HSEsol+SOC predicts that the (110) surface of BaInP (P4/nmm) (9.6 Å film) has a WF of 3.61 eV. TM predicts that the (10$\bar{1}$0) facet of PtAu$_{2}$ (P$\bar{3}$m1, #164) (d$_{slab}$ = 12.2 Å) has a WF of 5.21 eV. LDA predicts that the (11$\bar{2}$0) facet of BaAu$_{3}$Si (R3m, #160) (d$_{slab}$ = 10.1 Å) (remark: doubtful: the cells may differ in a second way, such as a distortion that only some of them made, so their differences needn't come from the stated change) has a WF of 3.61 eV. r2SCAN+SOC predicts that the (11$\bar{2}$0) facet of HfTaNb (P3m1, #156) (d$_{slab}$ = 7.0 Å) has a WF of 4.66 eV. HSE06 predicts that a neutral vacant S site (Va$_{\mathrm{S}}$) (site 2 of 4) in a sheet of Hf$_{3}$Ti$_{2}$S$_{4}$Se$_{6}$ (30-site supercell) has a WF of 4.86 eV. LDA predicts that the (110) surface of BaYPt2 (P4/mmm) (10.1 Å film) has a WF of 2.84 eV. r2SCAN gives a thin (100)-oriented layer of InSnBi (approximately 9 Å thick, with Au on the outermost In sites) a WF of 4.35 eV. optB86b-vdW predicts that the (100) facet of LaNiCuAl$_{2}$ (P4/nmm, #129) (d$_{slab}$ = 6.3 Å) has a WF of 3.74 eV. r2SCAN+rVV10 gives the (100) facet of Zr$_{2}$Co$_{2}$Al (P4/mbm, #127) (d$_{slab}$ = 3.4 Å) a WF of 3.26 eV. r2SCAN predicts that the (100) surface of IrRhCo2 (I-4m2) (5.4 Å film) has a WF of 4.83 eV. LDA gives the (110) facet of Ru$_{2}$CoNi$_{2}$Al$_{5}$ (P4mm, #99) (d$_{slab}$ = 4.2 Å) a WF of 4.88 eV. r2SCAN+D3(BJ)-ATM gives the (11$\bar{2}$0) facet of Ti$_{4}$InSbN$_{2}$ (P$\bar{6}$m2, #187) (d$_{slab}$ = 4.7 Å) a WF of 3.85 eV.